Calculated properties

When migration of the boron interstitial in 4H-carborundum (path: the lowest for long-range travel within one plane, charge +3) is calculated with PBEsol (remark: not checked against measurements), the migration energy is 1.38 eV.
When migration of the cobalt interstitial in tungsten hemicarbide in P3̄1m is calculated with r²SCAN (remark: not checked against measurements), the activation energy for migration in three dimensions is 2.04 eV and the solution energy at the highest saddle point, relative to bulk Co is 4.75 eV.
When Rh–vacancy pair on the Si sublattice in Rh₂Si in Pnma is calculated with r²SCAN (remark: this method missed its lab check on diffusion in compounds; a lower path may exist), the migration barrier along the a axis is 2.58 eV, the diffusion activation energy Q along the a axis, defect formation plus migration, stoichiometric composition at 300 °C is 5.33 eV, the migration barrier along the a axis relative to the lowest metastable state on the path is 2.50 eV, the migration energy along the b axis is 2.48 eV, the total diffusion barrier along the b axis including defect formation, at stoichiometry and 300 °C is 5.23 eV and the E_m along c is 2.86 eV.
When V_Si-mediated Ge_Si diffusion in B31 nickel monosilicide (path: the lowest for long-range travel along one line) is calculated with RPBE (remark: not checked against measurements), the migration energy is 1.40 eV.
When Zr on Si's site paired with one Si vacancy in ZrSi in Cmcm is calculated with r²SCAN (remark: this method missed its lab check on diffusion in compounds), the migration barrier along the a axis is 4.03 eV, the diffusion activation energy Q along the a axis, defect formation plus migration, stoichiometric composition at 300 °C is 9.79 eV, the E_m along c is 2.60 eV, the E_a of diffusion along [001], formation energy included, stoichiometric material at 300 °C is 8.36 eV and the E_m (∥ c) from the lowest metastable minimum on the path is 1.05 eV.
When copper diffusing by the vacancy mechanism in tantalum disilicide in P6₂22 (on Si's site, paired with a vacancy of Si) is calculated with PBEsol on r²SCAN geometries (remark: not checked against measurements; activation energies built on it missed their lab check), the activation energy for migration in three dimensions is 1.06 eV and the highest transition-state energy among the impurity hops, referenced to the ground-state impurity–vacancy complex is 1.08 eV.
We ran optB86b-vdW on r²SCAN geometries on titanium diffusing by the vacancy mechanism in molybdenum in Im3̄m (on Mo's site, paired with a vacancy of Mo) (remark: not checked against measurements) and found that its activation energy for migration in three dimensions is 1.28 eV, its highest transition-state energy among the impurity hops, referenced to the ground-state impurity–vacancy complex is 1.15 eV and its vacancy–solute binding energy, positive for attraction is -0.05 eV.
We ran RPBE on the vacancy formed by removing one surface Al atom from Al-terminated C2/m Al₈Mo₃(100) (ideal cut, lowest-energy termination, cell with β = 101°) (remark: the same calculation in r2SCAN missed its lab check on pure metals' adatoms) and found that its activation energy for migration along [01̄0] is 0.76 eV, its effective diffusion barrier along [01̄0], formation energy plus migration barrier, stoichiometric crystal at 300 °C is 1.38 eV, its migration energy perpendicular to [01̄0] is 1.71 eV and its E_a of diffusion ⊥ [01̄0], formation energy included, stoichiometric crystal at 300 °C is 2.33 eV.
When copper diffusing by the vacancy mechanism in columbium in Im3̄m (on Nb's site, paired with a vacancy of Nb) is calculated with PBEsol on r²SCAN geometries (remark: not checked against measurements), the activation energy for migration in three dimensions is 1.06 eV, the highest transition-state energy among the impurity hops, referenced to the ground-state impurity–vacancy complex is 1.06 eV and the vacancy–solute binding energy, positive for attraction is 0.30 eV.
When V_Ti-mediated W_Ti diffusion in Ti₂CN in I4₁/amd (an ordered alloy) is calculated with r²SCAN (remark: not checked against measurements; activation energies built on it missed their lab check), the diffusion barrier along [100] is 4.85 eV, the upper limit on the migration energy for diffusion in all three dimensions is 5.44 eV and the highest transition-state energy among the impurity hops, referenced to the ground-state impurity–vacancy complex is 4.85 eV.
When migration of the magnesium interstitial in B4 zinc monoxide (path: the lowest for long-range travel within one plane, charge +2) is calculated with r²SCAN (remark: not checked against measurements), the migration energy is 0.91 eV.
We ran PBEsol on the Ni vacancy on Al-terminated CsCl-type NiAl(111) (ideal cut, lowest-energy termination) (remark: the same calculation in r2SCAN missed its lab check on pure metals' adatoms; this ideal face wouldn't be stable in equilibrium) and found that its migration energy is 1.91 eV and its diffusion activation energy Q = E_f + E_m, stoichiometric crystal at 300 °C is 2.95 eV.
When V_Ni–V_Si complex in dinickel silicide in Pnma is calculated with r²SCAN (remark: this method missed its lab check on diffusion in compounds; a lower path may exist), the migration barrier along the a axis is 1.06 eV, the diffusion activation energy Q along the a axis, defect formation plus migration, stoichiometric composition at 300 °C is 2.83 eV, the migration barrier along the a axis relative to the lowest metastable state on the path is 0.97 eV, the migration energy along the b axis is 1.05 eV, the total diffusion barrier along the b axis including defect formation, at stoichiometry and 300 °C is 2.82 eV and the migration energy along b, referenced to the lowest-energy metastable state on the migration path is 0.93 eV.
We ran RPBE on V vacancy in Al3V in I4/mmm (D022 structure) (remark: the same calculation in r2SCAN missed its lab check on diffusion in compounds; uses lower magnetic states in which it wasn't relaxed) and found that its in-plane migration energy E_m (⊥ c) is 3.46 eV and its basal-plane diffusion activation energy Q, E_f + E_m, stoichiometric composition at 300 °C is 4.63 eV.
We ran PBEsol on r²SCAN geometries on migration of the ruthenium interstitial in molybdenum monophosphide in P6̄m2 (remark: not checked against measurements) and found that its barrier to migration parallel to the (001) plane is 1.61 eV, its activation energy for migration in three dimensions is 1.83 eV and its solution energy at the highest saddle point, relative to bulk Ru is 7.21 eV.
When migration of the ruthenium interstitial in vanadium(III) nitride in P6̄m2 is calculated with r²SCAN (remark: not checked against measurements; a lower path may be missing), the diffusion barrier along [001] is 1.12 eV, the upper limit on the migration energy for diffusion in all three dimensions is 1.19 eV, the solution energy at the highest saddle point, relative to bulk Ru is 13.33 eV and the interstitial migration energy E_m along a path that never takes a substitutional site is 0.80 eV.
When V_O-mediated C_O diffusion in hexagonal lanthanum(III) oxide (path: the lowest for long-range travel within one plane, charge 0) is calculated with PBEsol (remark: not checked against measurements), the migration energy is 0.91 eV.
When ruthenium diffusing by the vacancy mechanism in dimolybdenum nitride in I4₁/amd (on Mo's site, paired with a vacancy of Mo) is calculated with optB86b-vdW on r²SCAN geometries (remark: not checked against measurements; the host's order may not be its lowest; the perfect host can distort, which makes this less sure; a lower path may be missing; activation energies built on it missed their lab check), the barrier to migration parallel to the (001) plane is 2.45 eV, the upper limit on the migration energy for diffusion in all three dimensions is 2.63 eV and the highest transition-state energy among the impurity hops, referenced to the ground-state impurity–vacancy complex is 2.17 eV.
When diffusion of the Si vacancy along the Σ5 (210)[001] symmetric tilt grain boundary in fluorite NiSi2 is calculated with r²SCAN (remark: not checked against measurements), the migration energy barrier in the [001] direction is 0.92 eV, the migration energy barrier in the [12̄0] direction is 0.92 eV, the excess migration barrier over bulk for the easiest direction is -0.46 eV and the migration barrier in the easiest direction minus the bulk's, plus the segregation energy is -0.43 eV.
When Ag migration by the interstitial mechanism in TiSi2 in Fddd (axes a < b < c) is calculated with RPBE on r²SCAN geometries (remark: not checked against measurements), the diffusion barrier along [110] is 0.45 eV, the activation energy for migration in three dimensions is 0.59 eV and the solution energy at the highest saddle point, relative to bulk Ag is 4.62 eV.
When migration of the chlorine interstitial in monoclinic gallia (path: the lowest for long-range travel along one line, charge -1) is calculated with PBEsol (remark: not checked against measurements), the migration energy is 0.19 eV.
When the Ru adatom on Os₂Al₃-structured Ru₂Al₃(112) with mixed Al–Ru termination (ideal cut, lowest-energy termination) is calculated with r²SCAN (remark: this method missed its lab check on pure metals' adatoms; uses lower magnetic states in which it wasn't relaxed; this ideal face wouldn't be stable in equilibrium), the activation energy for migration along [1̄10] is 1.39 eV and the effective diffusion barrier along [1̄10], formation energy plus migration barrier, stoichiometric crystal at 300 °C is 2.44 eV.
When migration of the palladium interstitial in ordered Hf₀.₅Zr₀.₅O₂ in Pc (an ordered alloy, path: the lowest for long-range travel along one line, charge 0) is calculated with r²SCAN (remark: not checked against measurements), the migration energy is 0.97 eV.
When palladium diffusing by the vacancy mechanism in ruthenium monoaluminide in Pm3̄m (on Ru's site, paired with a vacancy of Ru) is calculated with PBEsol on r²SCAN geometries (remark: not checked against measurements; activation energies built on it missed their lab check), the activation energy for migration in three dimensions is 2.46 eV and the highest transition-state energy among the impurity hops, referenced to the ground-state impurity–vacancy complex is 2.10 eV.
When diffusion of the interstitial H along the Σ13 (510)[001] symmetric tilt grain boundary in diamond-cubic Si (charge +1) is calculated with PBEsol (remark: not checked against measurements; no finite-size charge correction), the migration energy barrier in the [001] direction is 0.69 eV, the migration energy barrier in the [15̄0] direction is 0.71 eV and the excess migration barrier over bulk for the easiest direction is 0.38 eV.
We ran r²SCAN on Na migration by the interstitial mechanism in TiAlN2 in I41/amd (an ordered alloy) (remark: not checked against measurements; a lower, disordered structure isn't counted) and found that its diffusion barrier along [001] is 1.26 eV, its activation energy for migration in three dimensions is 1.39 eV, its solution energy at the highest saddle point, relative to bulk Na is 10.57 eV, its E_int − E_min, with E_int for the true interstitial and E_min for the lowest-energy form, on a host site is 1.10 eV and its interstitial migration energy E_m along a path that never takes a substitutional site is 0.16 eV.
We ran PBEsol on V_Pt–V_Al complex in platinum dialuminide in Fm3̄m (remark: the same calculation in r2SCAN missed its lab check on diffusion in compounds) and found that its migration energy is 0.96 eV and its activation energy for diffusion (formation + migration), stoichiometric crystal at 300 °C is 4.39 eV.
We ran HSE06 on migration of the titanium interstitial in o-hafnium dioxide in Pca2₁ (path: the lowest for long-range travel along one line, charge +4) (remark: not checked against measurements) and found that its migration energy is 2.80 eV, its migration volume ΔV_m = ∂E_m/∂P is -3.2 Å^3, its strain derivative of the migration barrier for biaxial strain in the (001) plane (tensile positive) is 105 meV/% and its strain derivative of the migration barrier for uniaxial stress along [100] (tensile strain positive) is 75 meV/%.
When Ti-Si divacancy in Ti5Si3 in P63/mcm is calculated with RPBE (remark: the same calculation in r2SCAN missed its lab check on diffusion in compounds; uses lower magnetic states in which it wasn't relaxed), the in-plane migration energy E_m (⊥ c) is 1.77 eV, the basal-plane diffusion activation energy Q, E_f + E_m, stoichiometric composition at 300 °C is 5.79 eV, the E_m along c is 1.03 eV and the E_a of diffusion along [001], formation energy included, stoichiometric material at 300 °C is 5.05 eV.
We ran PBEsol on Cu migration by the vacancy mechanism in W in Im-3m (path: the lowest for long-range travel, on W's site, paired with a vacancy of W) and found that its migration energy is 1.76 eV.
We ran r²SCAN on the Ir adatom on fcc Ir(100) (ideal cut) (remark: this method missed its lab check; uses lower magnetic states in which it wasn't relaxed) and found that its migration energy is 0.48 eV and its activation energy of diffusion, formation plus migration is 1.24 eV.
We ran r²SCAN on Cu migration by the interstitial mechanism in ZrB2 in P6/mmm (remark: not checked against measurements) and found that its barrier to migration parallel to the (001) plane is 2.52 eV, its activation energy for migration in three dimensions is 2.67 eV, its E_int − E_min, with E_int for the true interstitial and E_min for the lowest-energy form, on a host site is 2.26 eV and its interstitial migration energy E_m along a path that never takes a substitutional site is 0.26 eV.